We ran HSE06 on a neutral Si-on-Cu antisite in ScRhCuSi2 (space group I-4m2) (25-atom cell, from the pure elements) (remark: doubtful: it includes the strain energy of another functional's geometry) and found that its formation energy is 0.12 eV.
When FePbO3 (space group No. 148) is calculated with HSE06 (remark: doubtful: the run may have ended in a false, metastable or unconverged electronic or spin state), the calculated bandgap is 1.42 eV.
We ran r2SCAN on CoPdAu2Ni3 (space group Imm2) and found that its DOS within ~0.4 eV of E_F is 1.002 states/eV per atom, its spin polarization ratio near the Fermi energy is -69.02 % and its maximum atom-resolved spin moment is 2.086 Bohr magnetons.
We ran PBEsol on the point defect Sn_Nb in CrNbCN (space group No. 160) (1 in every 7 substituted) and found that its DOS within ~0.4 eV of E_F is 0.489 states/eV per atom, its spin polarization ratio near the Fermi energy is 35.03 %, its total spin moment per cell is 13.22 Bohr magnetons and its maximum atom-resolved spin moment is 1.962 Bohr magnetons.
When the point defect Cs_Ba (site 3 of 3) in Ba4Nb2O9 (space group No. 176) (1 in every 8 substituted) is calculated with r2SCAN, the substitution energy E_sub is 4.39 eV.
We ran PBEsol+DMFT on the point defect Sn_V in V4AlSe8 (space group No. 216) (1 in every 8 substituted) and found that its largest local d moment surviving at long times in the paramagnet is 1.933 Bohr magnetons and its maximum equal-time d-shell moment is 2.450 Bohr magnetons.
We ran LDA on CaAgCu2Ni2 (space group No. 44) and found that its V/N is 13.5 Å³ per atom.
When the point defect Br_I in Cs2CaCl2I2 (space group No. 139) (1 in every 10 substituted) is calculated with SevenNet-0 (machine-learned potential), the substitution energy E_sub is -0.52 eV.
We ran LDA on Mg9AlPd4Cu2 (space group No. 1) (two dopants in close proximity) (remark: doubtful: it includes the strain energy of another functional's geometry) and found that its binding energy E_b of the defect pair (negative for attraction) is 0.133 eV.
When a neutral Ag-on-Mg antisite in Ba3MgAg2 (space group P4/mmm) (24-atom cell, from the pure elements) is calculated with HSE06 (remark: doubtful: it includes the strain energy of another functional's geometry), the formation energy is -0.20 eV.
We ran PBEsol on a (110) film of Ir2CoGe4 (≈10-Å-thick layer with the outermost Ge substituted by Al, indices in the ordered crystal's lattice basis) and found that its calculated bandgap is 0.00 eV.
We ran PBEsol on the (010) CoAu5In4 surface (space group No. 8) (6.6 Å thick) (remark: doubtful) and found that its electron work function is 4.55 eV.
We ran r2SCAN+D3(BJ)-ATM on the (110) Zr4TiZn5 surface (space group No. 123) (6.9 Å thick) and found that its surface energy σ is 2.04 J/m².
We ran GAM on a neutral P-on-Al antisite (next to 4 P) in Al5NP4 (space group I-4) (30-atom cell) and found that its calculated maximum bandgap in the neighbourhood of the Fermi energy is 1.947 eV and its calculated energy gap between occupied and unoccupied states is 0.000 eV.
We ran HSE06 on the (100) barium metaniobate surface (space group No. 55) (9.1 Å thick) and found that its average nearest-neighbor distance is 1.967 Å, its z_max − z_min of the slab's atomic positions is 8.297 Å and its closest atom–atom distance is 1.787 Å.
We ran r2SCAN+rVV10 on V substituting for Ge in ZrGeO4 (space group I41/a) (1 in 8) and found that its substitution energy E_sub is -2.06 eV.
When InAlAsSb (space group No. 156) is calculated with HSE06, the calculated E_g^dir is 0.364 eV.
When AlIn3Br12 (space group C2) is calculated with r2SCAN+D3(BJ), the calculated bandgap is 3.15 eV.
When the neutral point defect Te_Se (site 1 of 2) in Zn3Se2Te (space group No. 156) (24-atom supercell, elemental reference states) is calculated with PBEsol+D3(BJ) (remark: doubtful: it includes the strain energy of another functional's geometry), the formation energy is 0.61 eV.
When the (11-20) RbCrVCl6 surface (space group No. 149) (12.4 Å thick) is calculated with HSE12s (remark: doubtful: the result may owe much to the strain of another method's geometry), the ionisation energy is 5.99 eV.
When Ba5TaNb3O15 (space group No. 156) is calculated with PBEsol, the E_f is -3.10 eV/atom.
We ran PBEsol on the point defect N_S (site 3 of 4) in Ca2GeS4 (space group No. 4) (1 in every 16 substituted) and found that its substitution energy E_sub is 3.04 eV.
We ran r2SCAN on AgAl7 (space group No. 166) and found that its V/N is 16.1 Å³ per atom.
We ran MACE-MPA-0 (machine-learned potential) on the (110) LaY5Al4 surface (space group No. 123) (10.0 Å thick) and found that its surface energy σ is 0.98 J/m².
We ran r2SCAN on the (001) zinc diarsenide surface (space group No. 96) (9.7 Å thick) and found that its surface energy σ is 0.44 J/m².
When CoPtB2 (space group C2/m) is calculated with RPA@r2SCAN, the E_f is 0.00 eV/atom.
When the (110) Ca2Ti2SnO8 surface (space group No. 12) (10.5 Å thick) is calculated with r2SCAN, the calculated bandgap is 3.48 eV.
When the (110) aluminum niobate surface (space group No. 15) (8.6 Å thick) is calculated with PBEsol, the ionisation energy is 6.32 eV.
We ran HSE06 on the (101) AgSn surface (space group No. 87) (8.9 Å thick) and found that its calculated bandgap is 0.00 eV.
When the neutral point defect Va_Fe (8-fold site) in V4CrFe3 (space group No. 123) (supercell of 32 atoms) is calculated with mBEEF (remark: doubtful), the DOS within ~0.4 eV of E_F is 0.770 states/eV per atom, the spin polarization ratio near the Fermi energy is -4.18 %, the total spin moment per cell is 1.695 Bohr magnetons and the maximum atom-resolved spin moment is 1.805 Bohr magnetons.
We ran r2SCAN on the point defect Ca_Mg in MgMoF5 (space group No. 15) (1 in every 4 substituted) (remark: not the ground state) and found that its substitution energy E_sub is -1.33 eV.
We ran optB88-vdW on PdAl3 (space group No. 62) and found that its DOS within ~0.4 eV of E_F is 0.279 states/eV per atom.